Calculated properties

Compound & Case & Functional & Remark & Oxygen-17 quadrupolar coupling C_Q [MHz] \\
\hline
low-density amorphous InGaZnO$_{4}$ (4.75 g/cm³) & O atom (bonded to 1 In, 1 Ga and 1 Zn at 1.86 to 2.21 Å), defect-free, melt-quenched sample 8 & HSE06 on r2SCAN geometries & such values missed their lab check; a learned potential made the glass & 6.03 \\